Calculated properties

## densified form of amorphous SiO2, one CH4 molecule, static structure, most stable location in one simulation box, center-to-nearest-atom distance in undisturbed glass: 2.91 Å, shortest contact: H···O 2.46 Å
r²SCAN+rVV10 results
remark: the glass is a bond-switching model
highest harmonic frequency of the guest (host atoms fixed): 3180 cm-1
2nd highest harmonic frequency of the guest (host atoms fixed): 3170 cm-1
harmonic vibrational frequency of the guest's 3rd highest mode with the glass atoms frozen: 3150 cm-1
harmonic vibrational frequency of the guest's 4th highest mode with the glass atoms frozen: 3040 cm-1
harmonic vibrational frequency of the guest's 5th highest mode with the glass atoms frozen: 1560 cm-1
harmonic vibrational frequency of the guest's 6th highest mode with the glass atoms frozen: 1540 cm-1

## wurtzite Al0.75Sc0.25N with Ga on 8.33% of the cation sites, stress-free, one quasi-random Al32Sc12Ga4N48 cell, lowest unconstrained path found for polarization reversal in 48 formula units
DFT (LDA) results
remark: not checked against measurements
barrier height for polarization switching: 73.8 meV per formula unit